First-principles data

When Ta₂IrPd₆ (C2/m, #12) is calculated with DFT (r2SCAN), the Bader volume averaged over Ta sites is 12.8 Å3, the Bader volume averaged over Ir sites is 17.4 Å3 and the Bader volume averaged over Pd sites is 15.7 Å3.
We ran DFT (r2SCAN) on Au₄GaSb (P1̄, #2) and found that its Bader volume averaged over Au sites is 21.2 Å3, its Bader volume averaged over Ga sites is 13.5 Å3 and its Bader volume averaged over Sb sites is 20.5 Å3.
When Cs2NaTl3Br6 (C2/m) is calculated with r2SCAN+rVV10, the Bader volume averaged over Cs sites is 38.8 Å3, the Bader volume averaged over Na sites is 10.6 Å3, the Bader volume averaged over Tl sites is 34.6 Å3 and the Bader volume averaged over Br sites is 42.7 Å3.
We ran DFT (r2SCAN) on La₂Ni₄AgSi₃ (P4̄m2, #115) and found that its Bader volume averaged over La sites is 20.1 Å3, its Bader volume averaged over Ni sites is 14.8 Å3, its Bader volume averaged over Ag sites is 17.7 Å3 and its Bader volume averaged over Si sites is 16.8 Å3.